When the etch step *Hf + *NH2 + HCl(g) + H2O(g) → *Hf-Cl + H2O(g) + NH3(g) (HCl turning NH2 into NH3, with H2O as the proton's relay) on aminated monoclinic HfO₂(001) with bridging NH₂ and OH densities of 3.8 and 3.8 nm⁻² (lateral cell area of 1.06 nm²) is calculated with HSE06-D3(BJ)//r2SCAN+rVV10 (remark: not checked against measurements; a barrierless path may exist; a lower path may exist; the barrier may be largely the molecule's release from another site; the surface is metastable, as it has a lower form), the activation barrier relative to the adsorbed state is 0.44 eV, the transition-state energy relative to the separated reactants is -0.68 eV and the energy barrier of the back reaction from the adsorbed products is 1.16 eV.

We ran transition-state theory on optB88-vdW//r2SCAN+rVV10 on H2 adsorbed on amorphous Si3N4 with 4.3 NH2 and 4.3 NH per nm², carrying the product of Ru(dmbd)(CO)3 → Ru(dmbd)(CO)2* + CO (1.16 nm² slab cell, gas phase at 10 Pa) (remark: not checked against measurements; one patch of a glass that a learned potential made; the slab has a lower form) and found that its log₁₀ of the equilibrium fractional surface coverage of the undissociated molecule at 250 °C, reactions excluded is -7.7.

When a pair made of H in an interstitial position and P replacing Si (Hᵢ–P_{Si}) in 4H-carborundum in P6₃mc, No. 186 (4H polytype, charge +1, spin 1/2, on the hexagonal site of Si, about C3v symmetry, nucleus: Si with 4 C at 1.86 to 1.93 Å, 2.65 Å from the atom with the most spin, mean of 3 alike) is calculated with r2SCAN on HSE06 geometries (remark: this charge is never the stable one; the isotropic part lacks core polarization), the ²⁹Si isotropic hf coupling (A_xx + A_yy + A_zz)/3 is -42.0 MHz and the anisotropic HF interaction constant b for ²⁹Si (defined by A∥ = a + 2b) is -1.33 MHz.

When one cobalt atom on an unsupported hexagonal BN monolayer with a 21.8° tilt boundary of five- and seven-membered rings, with N-N bonds (adsorbed from below) is calculated with r2SCAN+rVV10 (remark: this method missed its lab check), the z (mid-plane of the sheet = 0) is -1.79 angstrom.

When initially clean NiSi(010) (Pnma setting, b the shortest axis) after adsorption of 7.1 F/nm² (lateral cell area of 1.13 nm²) is calculated with r2SCAN+rVV10 (remark: a rebuilt layer, which a real surface needn't reach; from a provisional projection; the starting surface has a lower form), the mean F-Si ICOHP for added F bonded to 1 Si is -8.07 eV and the ICOBI-derived mean bond order of F–Si bonds formed by added F having 1 Si in the first coordination shell is 0.63.

We ran ωB97M-V/SMD//B3LYP-D4 with no outer waters on the aqueous conversion of [Sc(C2O4)(H2O)5]⁺ (capped trigonal prismatic, singlet, ligand bound by 2 carboxyl O) to [Sc(C2O4)(H2O)6]⁺ (square antiprismatic, singlet, ligand bound by 2 carboxyl O) (balanced by liquid water; ligand, in any protonation state: oxalate) (remark: not checked against measurements) and found that its ΔG°(25 °C) is 10.9 kJ/mol.

We ran B2GP-PLYP-D3(BJ)//ωB97X-D3(BJ) on the gas-phase ion-pair formation e⁻ + SiMe3(NC4H8) → SiMe2(NC4H8)⁺ + CH3⁻ + e⁻ (ligand: pyrrolidino) (remark: not checked against measurements) and found that its minimum energy thermochemically required for the reaction at 0 K is 9.05 eV.

When Mg2Ni3P in R-3m (r2SCAN structure) is calculated with hybrid DFT (HSE06), the Fermi velocity averaged over the Fermi surface is 6.73 ×10⁵ m/s.